Calculated properties

| Crystal | Symmetry | System | Functional | Remark | Defect formation energy [eV] |
|---|---|---|---|---|---|
| MgO8Zn7 | C2, monoclinic | neutral Zn vacancy defect (site 1 of 4), 32-atom cell, from the pure elements | DFT (LDA) | doubtful: it includes the strain energy of another functional's geometry | 6.0 |